First-principles data

Task: estimate the mBEEF result for ordered In0.5Ga0.5P [Cmmm, orthorhombic] (remark: doubtful: it includes the strain energy of another functional's geometry).
Answer: energy of formation 0.43 eV per atom

Task: estimate the r²SCAN+D3(BJ) result for SnSSe [C2/m].
Answer: energy of formation -0.51 eV per atom

Q: What does SG4 give for K2AuCuSe2 [C2/m]?
A: The energy of formation is -0.62 eV per atom.

Task: estimate the HSE result for Hf3Pd [Pm-3n, cubic] (remark: doubtful: it includes the strain energy of another functional's geometry).
Answer: energy of formation -0.27 eV per atom

Task: estimate the PET-MAD-S 1.6 (machine-learned potential) result for GeNb2 [I4/mmm, tetragonal].
Answer: energy of formation -0.29 eV per atom

Q: What does PET-MAD-S 1.6 (machine-learned potential) give for Ba3NaMg4 [P4/mmm]?
A: The energy of formation is -0.01 eV per atom.

Q: What does SevenNet-0 (machine-learned potential) give for In3La2S6Y [C2/m, monoclinic]?
A: The energy of formation is -1.45 eV per atom.

Q: What does GGA-PBEsol give for CdGaSc [P-6m2, hexagonal]?
A: The energy of formation is -0.44 eV per atom.